Calculated properties

## Cs3Ag2Cl2Br3 (No. 139), -1% uniaxial strain along [110]
r2SCAN meta-GGA results
remark: without LO-TO splitting
highest zone-center phonon frequency: 200 cm⁻¹

## SrPbF6 (strontium hexafluoroplumbate) (No. 149)
MS2 results
calculated band gap: 4.37 eV

## Mg2ZrO4 (C2/m)
r2SCAN meta-GGA results
mean electron effective mass: 0.85 electron masses

## KCdBiCl6 (No. 149)
EV93 results
calculated smallest direct gap: 4.430 eV

## NbVW (I4mm), on the lattice of VCrW
HSE06 hybrid DFT results
lowest optical phonon at the zone centre (negative if imaginary): 219.9 cm⁻¹

## Sr2MgAs2 (No. 36)
HSE06 hybrid DFT results
calculated band gap: 1.85 eV

## Li2SiF6 (lithium hexafluorosilicate) (No. 162)
GGA-PBEsol results
shear modulus (Hill average): 41.62 GPa
Young's modulus (Hill average): 102.8 GPa
elastic constant C11: 114.0 GPa
elastic constant C12: 32.78 GPa
elastic constant C13: 33.54 GPa

## BeZn2STe2 (No. 186), +3% biaxial strain in the (11-20) plane, other dimensions held
HSE06 hybrid DFT results
remark: without LO-TO splitting
highest zone-center phonon frequency: 551 cm⁻¹

## CaAl2Se4 (No. 82)
r2SCAN+D3(BJ) results
volume: 25.8 Å³ per atom

## HgCd3SSe3 (No. 8)
SevenNet-0 (machine-learned potential) results
elastic Debye temperature: 164.1 K

## K4Li4Te3Se (No. 6)
HSE06 hybrid DFT results
highest zone-centre vibration of the computed cell: 312.1 cm⁻¹

## K3ScBr6 (No. 12)
DFT-LDA results
remark: doubtful: it includes the strain energy of another functional's geometry
formation energy: -1.99 eV per atom

## ScSbSe3 (No. 11)
HSE06+D3(BJ) results
volume: 24.8 Å³ per atom

## Li2GeTe3 (No. 44)
HSE06 hybrid DFT results
volume: 30.2 Å³ per atom

## Ti6Nb2PdPt3 (No. 107)
r2SCAN meta-GGA results
formation energy: -0.60 eV per atom

## InGa3P3As (Amm2)
GFN1-xTB (tight binding) results
volume: 23.4 Å³ per atom